rhombohedral CuSr2Ba [R3m, #160], Ca-on-Sr substitution (Ca_{Sr}) (site 2 of 2), site fraction 1/14 by DFT (PBEsol) -> substitutional energy 0.02 eV
orthorhombic Mg2SiO4 (magnesium orthosilicate) [Cmc21, #36], Cu-on-Si substitution (Cu_{Si}), site fraction 1/6 by DFT (r2SCAN) -> cell spin magnetic moment 1 μB, largest atomic spin magnetic moment 0.511 μB
monoclinic Ga2In4PAs5 [C2, #5], neutral Ga vacancy (V_{Ga}), 36-atom supercell, referenced to the pure elements by hybrid DFT (HSE06) (remark: doubtful: it includes the strain energy of another functional's geometry) -> energy of formation 4.35 eV
orthorhombic AlGaZnSc [Pmmm, #47], neutral Al on the Sc site (Al_{Sc}), supercell size: 32 atoms by hybrid DFT (HSE06) -> density of states N(E) averaged over approximately EF ± 0.4 eV 0.284 states/eV per atom
trigonal InNiRbCl6 [P312, #149], neutral Cl interstitial (Cl_{i}), 27-atom supercell, referenced to the pure elements by r2SCAN+rVV10 (remark: doubtful: it includes the strain energy of another functional's geometry) -> energy of formation 0.78 eV
tetragonal Ba4SbBiO [I4mm, #107], S-on-Sb substitution (S_{Sb}), site fraction 1/5 by DFT (LDA) (remark: doubtful: it includes the strain energy of another functional's geometry) -> substitutional energy -1.02 eV
orthorhombic ZnRh2Y2 [Immm, #71], (010) slab, 5.8-Å-thick slab by DFT (r2SCAN) -> average distance from each atom to its closest neighbor 2.585 Å, film thickness (nucleus to nucleus) 4.832 Å, minimum atomic pair distance r_min 2.402 Å
tetragonal Pd4PtFe5 [P4/mmm, #123], (101) slab, 10.6-Å-thick slab by PET-OMat-S (machine-learned potential) -> surface energy σ 1.87 J/m²
WMo2SnS8 [P3m1], neutral S-on-Mo antisite (site 1 of 2), 36-atom cell by rVV10 -> mean radial shift ⟨Δr⟩ of the defect's first neighbours (negative if inward) 0.091 Å, max. displacement of host atoms 0.140 Å
hexagonal BiAgSr [P63mc, #186], (11-20) slab, 4.9-Å-thick slab by DFT (r2SCAN) -> CBM depth below vacuum 3.18 eV
rhombohedral MgPSe3 [R-3, #148], two-dimensional crystal, number of layers: 3 by rVV10 -> cleavage energy 0.34 J/m²
monoclinic HgCdZn2Te2Se2 [C2, #5] by DFT (r2SCAN) -> electron effective mass m* 0.08 m0
cubic AlZnRhIr [F-43m, #216], (110) slab, 4.2-Å-thick slab by PET-OMAD-S (machine-learned potential) -> surface energy σ 2.13 J/m²
monoclinic ordered Sn0.3Ge0.3Si0.4 [Cm, #8], neutral Ge interstitial (Ge_{i}), 30-atom supercell, referenced to the pure elements by PET-OMAD-S (machine-learned potential) -> energy of formation 2.54 eV
orthorhombic Al8Ir2Mo [Immm, #71], neutral Mo vacancy (V_{Mo}), 44-atom supercell, referenced to the pure elements by hybrid DFT (HSE06) (remark: doubtful: it includes the strain energy of another functional's geometry) -> energy of formation 1.20 eV
Y4Zn3Ga [R-3m] by rVV10 (remark: doubtful: it includes the strain energy of another functional's geometry) -> enthalpy of formation -0.44 eV/atom
Au3Ag2Sn3 [P63/mcm], (10-11) surface, 11.2 Å film by hybrid DFT (HSE06) -> vacuum work function 4.43 eV
CsMnO6At [P312] by hybrid DFT (HSE06) (remark: doubtful) -> calculated largest energy gap near the Fermi level 2.076 eV
orthorhombic Nb8Ta [Immm, #71] by DFT (PBEsol) -> atomic volume 17.5 Å^3/atom
monoclinic TaHf2Se6 [C2/m, #12], two-dimensional crystal, number of layers: 2 by r2SCAN+D3(BJ) -> average distance from each atom to its closest neighbor 2.625 Å, thickness excluding van der Waals radii 9.576 Å, average interlayer distance d 6.374 Å
rhombohedral Co4IrRu2 [R3m, #160] by DFT (PBEsol) -> lowest zone-centre optic mode frequency (negative when imaginary) 60.46 cm^-1
InAlSe2 [I4/mcm], Cl substituting for Se, 1 in 16 by DFT (r2SCAN) -> substitutional energy -0.41 eV
Sc3InO [R-3m], N substituting for O, 1 in 7 by DFT (r2SCAN) -> a-axis lattice constant 6.274 Å, unit-cell parameter c 7.688 Å, mean dopant–neighbour distance over the 6 closest atoms 2.198 Å, lattice volume change on a per-atom basis 0.216 %
SrHfO3 [Pnma], Ba substituting for Sr, 1 in 8 by DFT (PBEsol) -> substitutional energy 0.20 eV